When the (100) facet of Sc2AgGa2 (P4/mbm) (13.4 Å thick film) is calculated with r2SCAN, the density of electronic states g(E) within roughly 0.2 eV on either side of the Fermi level is 0.783 states/eV per atom.